Computed values

Within transition-state theory on PBE0-D3(BJ), the gas-phase reaction InMe3 + H2O → InMe2(OH) + CH4 (remark: not checked against measurements; the barrier from the reactants' complex may be much higher) is found to have a log10 of the pseudo-first-order rate constant in s⁻¹ at 100 Pa of co-reactant and 200 °C of -1.0, a log10 of the pseudo-first-order rate constant in s⁻¹ at 100 Pa of co-reactant and 300 °C of -0.3 and a log10 of the pseudo-first-order rate constant in s⁻¹ at 100 Pa of co-reactant and 400 °C of 0.2.

the gas-phase reaction HfCp2Me2 + NH3 → HfCp2Me(NH2) + CH4 was studied in transition-state theory on CCSD(T)//PBE0-D3(BJ) (remark: not checked against measurements; the barrier from the reactants' complex may be much higher), where its log10 of the pseudo-first-order rate constant in s⁻¹ at 100 Pa of co-reactant and 200 °C equals -6.8, its log10 of the pseudo-first-order rate constant in s⁻¹ at 100 Pa of co-reactant and 300 °C equals -5.3 and its log10 of the pseudo-first-order rate constant in s⁻¹ at 100 Pa of co-reactant and 400 °C equals -4.2.

the gas-phase reaction GaBr3 + H2S → GaBr2(SH) + HBr was studied in transition-state theory on r2SCAN-D4//PBE0-D3(BJ) (remark: not checked against measurements; the saddle lies below the separated products; the barrier from the reactants' complex may be much higher), where its log10 of the pseudo-first-order rate constant in s⁻¹ at 100 Pa of co-reactant and 200 °C equals 1.7, its log10 of the pseudo-first-order rate constant in s⁻¹ at 100 Pa of co-reactant and 300 °C equals 1.8 and its log10 of the pseudo-first-order rate constant in s⁻¹ at 100 Pa of co-reactant and 400 °C equals 2.0.

the gas-phase reaction AlEt2Cl + HF → AlEtFCl + C2H6 was studied in transition-state theory on r2SCAN-D4//PBE0-D3(BJ) (remark: not checked against measurements; the reactants first form a complex; the barrier from the reactants' complex may be much higher), where its log10 of the pseudo-first-order rate constant in s⁻¹ at 100 Pa of co-reactant and 200 °C equals 6.4, its log10 of the pseudo-first-order rate constant in s⁻¹ at 100 Pa of co-reactant and 300 °C equals 5.8 and its log10 of the pseudo-first-order rate constant in s⁻¹ at 100 Pa of co-reactant and 400 °C equals 5.4.